Calculations on the gas-phase ion-pair formation e⁻ + NiF(dmap) → NiF⁻ + dmap⁺ (rearranged) + e⁻ (dmap: 1-dimethylamino-2-propoxo) with PBE0-D3(BJ)//ωB97X-D3(BJ) (remark: not checked against measurements; a ground state's spin is unsure) yield an E_th (thermochemical, 0 K) of 7.99 eV.
With RPBE ΔSCF on r2SCAN+rVV10 geometries, we obtain for a C atom (in CH3; bonded to 3 H, and to Al and 2 Ru of the surface; one of 2 alike) of reacted InMe3 (split into CH3In (on Al and Ru) and 2 × CH3 (on Al and Ru)) on pristine RuAl(110) (coverage 1.00 per nm²) (remark: its lab check passed, but had no case like this; other products may be lower) a C 1s binding energy (referenced to the Fermi level, calibrated to one measured line) of 284.27 eV.
With transition-state theory on r2SCAN+rVV10, we obtain for the reaction Ru(tmm)(CO)3 → Ru(tmm)(CO)2* + CO (Ru(tmm)(CO)3 = tricarbonyl(trimethylenemethane)ruthenium) at a full inhibitor layer of (dimethylamino)trimethylsilane (bound by SiMe3(NMe2) + H* → SiC3H9* + C2H7N; 3.0 per nm²) on hydroxylated m-ZrO2(-111) surface (4.5 bridging OH/nm²) (1.33 nm² cell, gas at 10 Pa) (remark: not checked against measurements; from a constrained structure, not a true saddle; the final products' energy is unknown; with estimated vibrations) a log₁₀ of the net reaction rate per surface site (s⁻¹) at 150 °C, side reactions ignored of -43.2, a log₁₀ of the net reaction rate per surface site (s⁻¹) at 250 °C, side reactions ignored of -35.1 and a log₁₀ of the net reaction rate per surface site (s⁻¹) at 350 °C, side reactions ignored of -29.6.
With scalar-relativistic r2SCAN, we obtain for a single gas-phase pair of neutral Zn and Kr atoms (lowest electronic state found, relative to the separate atoms) (remark: not checked against measurements) an E_int at R = 1.2 Å of 51.74 eV, an E_int at R = 1.3 Å of 34.86 eV, an E_int at R = 1.4 Å of 23.72 eV, an E_int at R = 1.5 Å of 16.31 eV, an E_int at R = 1.6 Å of 11.35 eV and an E_int at R = 1.8 Å of 5.745 eV.
Calculations on the aqueous oxidation of the Si-Si bond of SiH2(OH)-SiH2BH3⁻ (a cluster model of boron-doped silicon) by H2O2 (3 further explicit waters, etchant at 1 mol/L, multistep oxidation) with ωB97M-V/C-PCM//B3LYP-D4 (remark: this method missed its lab check) yield a free energy of activation ΔG_act (25 °C, max. rise from reactants or any prior minimum) of 122.5 kJ/mol and a log10 of the per-bond transition state theory rate in s⁻¹ at 25 °C in 1 M etchant of -8.7.
Calculations on an O atom (bonded to 1 In, 1 Ga and 1 Zn; to 2 In, 1 Ga and 1 Zn without the defect; 2.92 Å from the defect) at an O vacancy holding one H (charge +1; as H on metal; the missing O was bonded to 3 In; nearest metals In at 1.9 Å, In at 2.1 Å, In at 2.1 Å, Zn at 3.2 Å and Zn at 3.4 Å) in low-density non-crystalline InGaZnO4 (mass density 4.75 g/cm³) with LAK on r2SCAN geometries (remark: such values missed their lab check; a learned potential made the glass) yield a ¹⁷O C_Q of 3.85 MHz.
With r2SCAN + a Boltzmann size-effect model, we obtain for YCo2B2 (I4/mmm) ((001) top surface, current in that plane and perpendicular to [100], single crystal with fully diffuse surfaces) (remark: not checked against measurements; its bulk resistivity comes from a calculation that missed its lab check) a resistivity of a 5 nm wide square wire at 295 K of 53.9 μΩ-cm, a resistivity of a 10 nm wide square wire at 295 K of 33.6 μΩ-cm and a resistivity of a 20 nm wide square wire at 295 K of 23.4 μΩ-cm.
With CCSD(T)//PBE0-D3(BJ), we obtain for the gas-phase reaction Hf(MeCp)2Me(OMe) + H2O → Hf(MeCp)2(OH)(OMe) + CH4 (remark: not checked against measurements; the barrier from the reactants' complex may be much higher) a one-step barrier height in enthalpy at 298 K with respect to the free reactants of 54.2 kJ/mol.
With rev-vdW-DF2, we obtain for the loss of the N(CH3)2 ligand from Mo(N(CH3)2)* to give Mo* + N(CH3)2* on the Si termination of Mo5Si3(110) (remark: this method puts whole depositions too far uphill) a reaction energy at infinite separation of the adsorbed species of 0.37 eV.
With optB88-vdW//rev-vdW-DF2, we obtain for MoCl2* → MoCl* + Cl* on Mo(110) (remark: this method puts whole depositions too far uphill) a reaction energy at infinite separation of the adsorbed species of 0.06 eV.
With DFT (PBEsol), we obtain for interstitial Ni in monoclinic HfO2 (P21/c) (charge +2) an on-site force constant of Ni along the softest direction of 9.5 eV/Å², a Ni self-force constant in the principal direction of intermediate stiffness of 32.0 eV/Å² and an on-site spring constant k_max of nickel in the direction of greatest stiffness of 36.4 eV/Å².
Calculations on the aqueous half-reaction [Cu(C2H2O2S)(H2O)3] + e⁻ ⇌ [Cu(C2H2O2S)(H2O)2]⁻ + H2O (ligand, in any protonation state: thioglycolate) with LC-ωPBE-D3(BJ)/SMD//B3LYP-D4 with no outer waters and a literature proton hydration energy (remark: the same calculation in ωB97M-V/SMD missed its lab check; the method's mean absolute error on like measurements is 0.44 V) yield a standard electrode potential relative to the standard hydrogen electrode (SHE) of 0.04 V.
Calculations on ClF3 adsorbed on fluorinated β-Ga2O3(010) with 2.9 terminal and 8.7 bridging F per nm² (coverage 0.73 per nm², intact) with rev-vdW-DF2//r2SCAN+rVV10 (remark: not checked against measurements; the surface is metastable, as it has a lower form) yield an E_ad (negative values indicate attraction to the surface) of -1.18 eV.
Calculations on gaseous AlMe3(OMe2)⁺ (doublet, cation of: (dimethyl ether)trimethylaluminium) with ωB97X-D3(BJ) yield a smallest aluminum–carbon internuclear separation (central atom to ligand) of 1.933 Å, a longest Al(center)–C(ligand) distance of 2.350 Å, a r(Al-O) of 1.883 Å, a smallest C–Al–C bond angle of 99 degrees, a widest angle at aluminum between two Al–C bonds of 134 degrees and a minimum bond angle θ(C–Al–O) of 97 degrees.
With hybrid DFT (HSE06), we obtain for monoclinic ZrO2 of space group P21/c doped with Al at a 6.25% cation-site fraction and F at a 3.12% anion-site fraction (stress-free, one quasi-random Zr30Al2O62F2 cell) (remark: not checked against measurements) a one third of the trace of the optical dielectric tensor of 4.39.
Calculations on the N vacancy in β-Si3N4 (6h N site, charge +1, no free-carrier scattering, averaged over directions) with r2SCAN + T-matrix and Boltzmann transport (remark: this method missed its lab check on dopants that give free carriers; the defect's scattering is probably a little low; this method makes the pure crystal's conductivity far too high; a defect's relative effect may be much too large; a lower structure may have been missed; this charge state may not be the stable one) yield a defect density required to reduce the lattice thermal conductivity by 10% at 300 K of 4.3e+18 cm^-3 and a defect density required to reduce the lattice thermal conductivity by 50% at 300 K of 6.7e+19 cm^-3.
With collision-limit rate theory on ωB97M-V//ωB97X-D3(BJ), we obtain for the vapor-phase conversion of TaF5 and Zn(C2H5)2 into Ta(C2H5)F4 and Zn(C2H5)F by exchange of ligands (remark: not checked against measurements; no saddle was found, and the real rate may be far lower) a log10 of an upper limit on the rate constant (cm³ molecule⁻¹ s⁻¹) at 100 °C in the high-pressure limit of -15.2, a log10 of an upper limit on the rate constant (cm³ molecule⁻¹ s⁻¹) at 200 °C in the high-pressure limit of -13.9, a log10 of an upper limit on the rate constant (cm³ molecule⁻¹ s⁻¹) at 300 °C in the high-pressure limit of -13.0 and a log10 of an upper limit on the rate constant (cm³ molecule⁻¹ s⁻¹) at 400 °C in the high-pressure limit of -12.3.
Calculations on the reaction Mo(CO)6 → Mo(CO)5* + CO at a full inhibitor layer of trichloro(propyl)silane (bound by Si(nPr)Cl3 + H* → SiC3H7Cl2* + HCl; 2.7 per nm²), less one molecule per cell, on amorphous Al2O3 film surface with an areal OH density of 7.2/nm² (1.11 nm² cell) with ωB97M-V//r2SCAN+rVV10 (remark: not checked against measurements; one patch of a glass that a learned potential made; the separated products may be too high; the slab has a lower form) yield a reaction energy from the separated reactants to the separated products of 0.20 eV.
Calculations on the point defect Cu(Si) in Si-I (charge 0, spin 1/2, about Cs symmetry, nucleus: Si with 3 Si at 2.34 to 2.37 Å and 1 Cu at 2.37 Å, with the most spin, mean of 2 alike) with DD-PBE0 on HSE06 geometries (remark: not the lowest state that a search found; not HSE06's ground state; may be spin-contaminated; sensitive to the k-mesh) yield a Voronoi atomic spin population ρ of 0.167 electrons.
With hybrid DFT (HSE06), we obtain for P(i) migration in ordered Hf0.5Zr0.5O2 (Pc) (an ordered alloy, path: the lowest for long-range travel along one line, charge -1) (remark: a rival form or path lies close; not checked against measurements) a lowest principal value of the migration dipole tensor, P_saddle − ⟨P_ground⟩ with the ground state averaged over its orientations (positive when it dilates the lattice) of -10.5 eV, a middle eigenvalue of ΔP = P_saddle − ⟨P_ground state⟩, with ⟨ ⟩ the average over orientations (positive for lattice expansion) of 1.0 eV and a largest eigenvalue of ΔP_ij = P_ij(saddle) − ⟨P_ij(ground state)⟩ averaged over orientations (positive for lattice expansion) of 20.2 eV.
With r2SCAN+rVV10, we obtain for a surface O atom (bonded to Zn, and to Si of the adsorbate; accepting an H bond from O; 0.7 Å above the adsorbate-free surface's top heavy atom) beside reacted SiMe3Cl (split into C3H9Si (on O) and Cl (on Zn)) on hydroxylated (0001) slab of wurtzite ZnO (bridging OH: 5.6 nm⁻²) (coverage 0.92 per nm²) (remark: the slab has an unscreened polarization field; other products may be lower) a bond length d(O-Zn) of 1.92 Å, a r(O_surf–Si_ads) of 1.62 Å and a H-bond distance as acceptor, measured to the H on the donor O of 1.57 Å.
Calculations on hafnium on the copper sublattice at the γ_us configuration for (110) slip by 1/2[1-10] in Cu (Fm-3m) with DFT (r2SCAN) yield a Bader charge of Hf at the site nearest the fault plane of 1.62 e, a nearest-neighbor distance of Hf on the site nearest the fault plane of 2.484 Å, a Q_Bader(Hf), far from the fault of 1.55 e, a nearest-neighbor distance of Hf far from the fault of 2.609 Å and a V_rel (far from the fault) of 10.6 Å3.
With PBE0-D3(BJ), we obtain for the gas-phase reaction RhI2 → RhI + I (remark: a ground state's spin is unsure) a R(Rh-I_LG) in the reactant, LG = leaving group of 2.517 Å, a Wiberg-Mayer bond order to the leaving group (total) of 0.94, a relaxed force constant (1/compliance constant) of the scissile bond of 172 N/m, a QTAIM charge of the leaving ligand in the reactant of -0.28 e and an unrelaxed electronic dissociation energy of 225 kJ/mol.
With rev-vdW-DF2, we obtain for N2 adsorbed on W(110) (remark: this method missed its lab check on binding energies) a ΔG of adsorption at 200 °C and a pressure of 10 Pa, harmonic adsorbate model of -0.55 eV, a ΔG of adsorption at 300 °C and a pressure of 10 Pa, harmonic adsorbate model of -0.30 eV and a ΔG of adsorption at 400 °C and a pressure of 10 Pa, harmonic adsorbate model of -0.06 eV.